Crystal	Space group	Theory	Result
CaGa3Al4	P4/mmm	DFT-PBEsol	second-order elastic constant C33 103.1 GPa; second-order elastic constant C44 33.22 GPa; Poisson's ratio (Voigt–Reuss–Hill average) 0.323; longitudinal wave velocity of the polycrystalline aggregate 5.047 km/s; S-wave velocity of the polycrystalline material 2.579 km/s; Debye temperature derived from elastic moduli 320.6 K
La4Y2O9	P3m1	rev-vdW-DF2	calculated direct band gap 3.879 eV